Q: What does r2SCAN+rVV10 give for CoV5Si2 [P-4m2] (partner: Cu(111))?
A: The interfacial adhesion work W_adh with Cu(111) at the r²SCAN+rVV10 level is 3.49 J/m^2 and the adhesion-to-cohesion ratio for contact with copper (111) at the r²SCAN-rVV10 level is 0.94.

Q: What does r2SCAN+rVV10 give for GaW2Zr4B10 [P-6m2] (partner: Cu(111))?
A: The interfacial adhesion work W_adh with Cu(111) at the r²SCAN+rVV10 level is 4.53 J/m^2.

Task: estimate the r2SCAN+rVV10 result for Co3Si6H [P-3m1] (partner: Cu(111)).
Answer: interfacial adhesion work W_adh with Cu(111) at the r²SCAN+rVV10 level 2.00 J/m^2, adhesion-to-cohesion ratio for contact with copper (111) at the r²SCAN-rVV10 level 0.54 and interface energy with Cu(111) (r2SCAN+rVV10) 0.27 J/m^2

Q: What does r2SCAN+rVV10 give for Ga3Mo4Lu2C3 [Cmcm] (partner: Cu(111))?
A: The interfacial adhesion work W_adh with Cu(111) at the r²SCAN+rVV10 level is 3.67 J/m^2 and the adhesion-to-cohesion ratio for contact with copper (111) at the r²SCAN-rVV10 level is 0.99.